DFT results

Crystal  Case  Functional  Remark  avg. ICOHP (Al–O back bonds, intact), before modification, surface Al binding 1 added S [eV]  Mean ICOHP of the intact Al–O back bonds after modification, for surface Al bonded to 1 added S [eV]
initially bare amorphous Al2O3, after replacing 7.2 O per nm² by S  1.11 nm² cell  r2SCAN+rVV10  a rebuilt layer, which a real surface needn't reach; from a provisional projection; one patch of a glass that a learned potential made  -5.88  -5.81